A neutral zinc vacancy (V_Zn) (next to 2 Zn) in Sr3Zn3Al (P-1) (28-atom cell, from the pure elements) was studied in PBEsol, where its formation energy equals 0.67 eV.

Within PET-MAD-S 1.6 (machine-learned potential), RuBiPb (Fdd2) is found to have a B0 of 81 GPa.